DFT-r2SCAN gives diamond (Fd-3m) with B on 3.12% of the C sites (5.5×10²¹ cm⁻³) (periodic array of neutral dopants, at the undoped r2SCAN lattice) (remark: the same calculation in HSE06 missed its lab check) a relative change in the optical effective mass due to spin-orbit coupling for the undoped host at the same hole density in the rigid-band approximation of 0.0 %.

DFT-r2SCAN gives AlSb (F-43m) at a substitutional Si doping level of 5.4×10²⁰ cm⁻³ (Sb-site dopant fraction x = 3.12%) (neutral dopant superlattice, r2SCAN+rVV10 cell parameters of the undoped host) (remark: the same calculation in HSE06 missed its lab check) a relative change in the optical effective mass due to spin-orbit coupling for the undoped host at the same hole density in the rigid-band approximation of 23 %.